First-principles data

4H-silicon carbide, defect pair of substitutional Ga on the Si site and antisite Si on the C sublattice
functional: HSE06
remark: Ga_Si–Si_C(+5) can rearrange into a lower defect; Ga_Si–Si_C(+5) may not be converged; Ga_Si–Si_C can rearrange into a lower defect
spin magnetic moment in the +5 charge state: 0 μ_B

monoclinic ZrO2 (P21/c), Ti on Zr's site next to interstitial O
functional: HSE06
remark: the host may rearrange around Ti_Zr–O_i(-3)
spin magnetic moment in the -3 charge state: 1 μ_B

monoclinic hafnia (P21/c), defect pair of substitutional C on the O site and substitutional Lu on the Hf site
functional: HSE06
spin magnetic moment in the +3 charge state: 0 μ_B
spin magnetic moment in the +2 charge state: 1 μ_B
spin magnetic moment in the 0 charge state: 1 μ_B
spin magnetic moment in the -3 charge state: 0 μ_B

α-aluminum oxide (R-3c), defect pair of substitutional C on the Al site and substitutional Hf on the Al site
functional: HSE06
spin magnetic moment in the +2 charge state: 0 μ_B

β-silicon nitride (P63/m), defect pair of an O interstitial defect and an O interstitial defect
functional: HSE06
remark: O_i–O_i can rearrange into a lower defect
spin magnetic moment in the 0 charge state: 0 μ_B
spin magnetic moment in the -1 charge state: 1 μ_B
spin magnetic moment in the -2 charge state: 0 μ_B

zinc-blende GaAs (F-43m), B on Ga's site next to Cu on Ga's site
functional: HSE06
remark: another spin is within 0.1 eV
spin magnetic moment in the 0 charge state: 0 μ_B

fluorite calcium fluoride, calcium–fluorine divacancy
functional: HSE06
remark: the host may rearrange around v_Ca–v_F(+2); a lower state of v_Ca–v_F(+2) may be missing
spin magnetic moment in the +2 charge state: 1 μ_B

cadmium telluride, substitutional Na on the Cd site
functional: HSE06
spin magnetic moment in the -1 charge state: 0 μ_B